Calculated properties

We ran transition-state theory on r²SCAN+rVV10 on tris(dimethylamino)silane adsorbed on a full inhibitor layer of (dimethylamino)trimethylsilane (bound by SiMe3(NMe2) → SiC5H14N* + ½ H2; 2.0 per nm²) on clean (110) facet of W (supercell area of 1.48 nm²) (remark: not checked against measurements; with estimated vibrations) and found that its log10 of the rate constant of molecular desorption in s⁻¹ (150 °C) is 12.3. When an orthorhombic (Pca2_1) ZrO2(001) ferroelectric capacitor with Pd(111) electrodes at zero bias (film: 8 cation layers, single domain, electrodes: FCC Pd strained to film, interfaces: abrupt, polarization reference: cubic fluorite) is calculated with r²SCAN+rVV10 (remark: not checked against measurements; the electrode is strained by up to 5.9%), the out-of-plane electric field in the film (negative if it opposes the polarization) is 1.9 MV/cm. When the reaction Si-H + H2O → Si-OH + H2 of one molecule with one Si-H bond in Si-rich a-SiN:H with 13 at.% H (Si52N56H16 model) (at one 1.49 Å bond picked for a low transition state and for a low product, with the attacked Si bonded to 2 H and 2 N, and the leaving H to 1 Si) is calculated with PBE0-D3(BJ) on r²SCAN+rVV10 geometries (remark: barely checked against measurements; the glass is a bond-switching model; probably about 0.2 eV too low, to judge by coupled cluster on molecules), the transition-state energy (relative to the free gas and the empty glass) is 0.90 eV and the activation barrier (from the molecule's lowest state beside the bond) is 1.36 eV. We ran LAK + Landauer transport on aluminum in place of rhodium at an asymmetric 52.2° Σ75 (3 -4 0)/(2 -11 10) grain boundary in RhAl with the CsCl structure (lowest-energy configuration found, 6.01 antisites/nm²) (remark: the same calculation in r2SCAN missed its lab check on pure metals' clean boundaries; includes any change in the boundary's own structure) and found that its specific resistance added to the clean boundary's is -0.63 fΩ m².